- the gas-phase dissociation Mo(CO)4(NH3) → Mo(CO)3(NH3) + CO: ωB97M-V//ωB97X-D3(BJ) (remark: not checked against measurements) bond dissociation energy at 0 K 1.44 eV
- gas-phase reaction YCl3(NH2Me) → YCl3 + MeNH2: PBE0-D3(BJ) (remark: not checked against measurements) BDE at 298 K 153.9 kJ/mol, ΔS of reaction at T = 298 K and p = 1 bar 146 J/(mol K)
- gaseous AlCl2(OSiMe3), name: dichloro(trimethylsiloxo)aluminium: ωB97X-D3(BJ) Hirshfeld charge of the aluminum atom 0.62 e, Hirshfeld charge q(Cl) per atom -0.19 e, Hirshfeld charge on the trimethylsiloxo ligand -0.23 e
- β-Si3N4(0001) with 6.0 NH2 and 6.0 NH per nm², etch step (*N)2(*NH)SiF + FNO(g) → (*N)2SiF2 + *NH(NO) (FNO breaking the Si-N back bond (to *NH)), 1.50 nm² cell: rev-vdW-DF2//r2SCAN+rVV10 (remark: r2SCAN+rVV10 missed its lab check on barriers; a lower path may exist) activation energy Ea, referenced to the adsorbed state 1.49 eV, transition-state energy relative to the separated reactants 1.19 eV, barrier height for the reverse reaction 0.30 eV, overall barrier (largest rise from any state to a later one) 1.49 eV
- gaseous SnH3(NHMe), name: trihydrido(methylamido)tin: r2SCAN-D4//ωB97X-D3(BJ) (remark: not checked against measurements) first vertical ionization energy 8.44 eV, adiabatic IP 7.76 eV
- pair of neutral Ba atoms in vacuum, lowest-energy electronic solution found, vs. two non-interacting atoms: scalar-relativistic ωB97M-V (remark: not checked against measurements) pair interaction energy at an interatomic distance of 1.4 Å 95.51 eV, pair interaction energy at an interatomic distance of 1.5 Å 69.70 eV, pair interaction energy at an interatomic distance of 1.6 Å 50.09 eV, pair interaction energy at an interatomic distance of 1.8 Å 26.47 eV, pair interaction energy at an interatomic distance of 2 Å 13.93 eV, pair interaction energy at an interatomic distance of 2.2 Å 7.292 eV
- adsorbed Co(NO) on Co(0001): r2SCAN+rVV10//rev-vdW-DF2 (remark: the same calculation in rev-vdW-DF2 missed its lab check; a ligand is bound by another atom than usual) E_f (vs. Co(s), NH3(g), H2O(g), H2(g)) 3.06 eV
- amorphous InGaZnO4 (cooled at 270 K/ps), O atom (bonded to 3 In and 1 Zn; 3.03 Å from the defect) at interstitial H (charge -1; as H on metal; nearest metals In at 1.8 Å, Zn at 2.0 Å, Zn at 2.5 Å, Ga at 3.2 Å and Zn at 3.2 Å): HSE06 on r2SCAN geometries (remark: such values missed their lab check; a learned potential made the glass; usually not the lowest form at this charge; includes a lasting rearrangement of the glass) nuclear quadrupole coupling constant C_Q of ¹⁷O 2.87 MHz
- NiSi (bare (010) surface, Pnma, b = shortest axis), etch step CCl4(g) → CCl2 (on 2 Ni) + 2 Cl (each on 1 Si), where the CCl2 is held only through its Cl, with no bond from its C to the surface (CCl4 breaking its C-Cl bond), 1.13 nm^2 surface supercell: RPBE//r2SCAN+rVV10 (remark: not checked against measurements; the surface is metastable, as it has a lower form) E_ads before reaction (negative = bound) 0.27 eV
- free-standing (110) slab of tetragonal (P42/nmc) HfO2 with 7 cation layers, hkl relative to a 3.6 Å × 3.6 Å × 5.2 Å cell, unpassivated, symmetry enforced: HSE06 on r2SCAN+rVV10 geometries (remark: not checked against measurements; keeps its phase only while its symmetry is held; the k-mesh can miss a band edge) VBM depth below the mean vacuum level of the two faces 8.25 eV, EA (average of both surfaces) 3.15 eV, computed energy gap (counting any surface states) 5.10 eV
- amorphous SiO2 with 4.1 OH per nm², reaction O-[C4H12NSi]* + MoCp2H2 → O-MoH(C5H5)2* + [C4H12NSi]H (MoCp2H2 = bis(cyclopentadienyl)dihydridomolybdenum) at a full inhibitor layer of bis(dimethylamino)dimethylsilane (bound by SiMe2(NMe2)2 + H* → SiC4H12N* + C2H7N; 2.1 per nm²), less one molecule per cell,, 1.45 nm² cell, gas at 10 Pa: transition-state theory on HSE06-D3(BJ)//r2SCAN+rVV10 (remark: not checked against measurements; an unconfirmed saddle; one patch of a glass that a learned potential made; the reference layer relaxed to a lower form; the slab has a lower form; with estimated vibrations) log10 k_fwd (k_fwd in s⁻¹, adsorbed reactant) at 250 °C -17.7
- 4H-silicon carbide, Si-site vacancy complexed with substitutional Al on the Si site, at the global minimum of its migration energy profile: hybrid DFT (HSE06) (remark: a rival form or path lies close; the pair may not be bound; not checked against measurements) relaxation volume in charge state -1 with the Fermi level at the valence band maximum -5.4 Å3, relaxation volume ΔV_rel of the -1 charge state, Fermi energy at the conduction band edge -5.8 Å3
- dissociative (e,2e) ionization of gas-phase SiOCl(OH) to OH⁺ and neutral SiOCl: CCSD(T)//ωB97X-D3(BJ) (remark: not checked against measurements) thermochemical onset at 0 K 18.20 eV
- an O vacancy near the interface of SiO2 on the polar faces of GaN, 2.5 Å into the amorphous SiO2 from interface 1, the Ga face, (0001), of GaN against SiO2, at a site bonded to 2 Si: TASK (remark: one site in one model; a metastable level in HSE06; a lower state of another sort isn't counted; the defect moves or rebonds away from this site; a charge may be bound only by the small cell; the same calculation in HSE06 missed its lab check) Fermi level position above the GaN VBM where the stable charge state changes between +2 and +1 2.04 eV
- La,Ta-codoped polar orthorhombic HfO2 (Pca2₁) with 6.25% La and 6.25% Ta on the cation sites, (001) film, εxx = εyy = -2%, single SQS cell (Hf28La2Ta2O64): r2SCAN+rVV10 mass density ρ 10.513 g cm⁻³, effective polar optical phonon frequency 313 1/cm
- tetragonal germania, O-site vacancy, charge +1, spin 1/2, about C2v symmetry, nucleus: O with 3 Ge at 1.88 to 1.90 Å, 1.9 Å from the atom with the most spin, mean of 4 alike: r2SCAN on HSE06 geometries (remark: this charge is never the stable one) ¹⁷O quadrupolar coupling constant CQ 7.86 MHz, ∫(ρ↑ − ρ↓) dV over the atom's Voronoi cell 0.038 electrons